Formula	Space group	System	Functional	Remark	Result
orthorhombic (oIII, Pca2_1) ZrO$_{2}$ with 1.56% of its oxygen sites left vacant without charge compensation	-	no applied stress or strain, modeled with a Zr$_{32}$O$_{63}$ cell	HSE06	not checked against measurements	one third of the trace of the static dielectric tensor at fixed strain 24.7; mean electronic dielectric constant 4.87; low-frequency dielectric constant along [100], the long axis, at constant strain 21.1; strain-clamped static dielectric constant ε$_{bb}$ 26.6; clamped static relative permittivity along the polar axis c 26.5
amorphous InGaZnO4 of low density (4.75 g/cm³)	-	Ga atom (bonded to 5 O; 3.58 Å from the defect) at an O vacancy (charge +2; the missing O was bonded to 3 In; nearest metals In at 2.3 Å, In at 2.5 Å, In at 2.7 Å, Ga at 3.2 Å and Ga at 3.6 Å)	HSE06 on r²SCAN geometries	such values missed their lab check; a learned potential made the glass	⁷¹Ga quadrupolar coupling constant C_Q -13.6 MHz
reaction AsO$_{2}$F(g) → AsOF(g) + O(g)	-	-	r²SCAN-D4//ωB97X-D3(BJ)	not checked against measurements	bond dissociation energy D_0 2.81 eV
CsAgCl3	I4/mmm	r2SCAN structure	r²SCAN + spin-orbit coupling	without dispersion, so weakly bound layers or chains may lie too far apart	average Fermi velocity 4.97 ×10⁵ m/s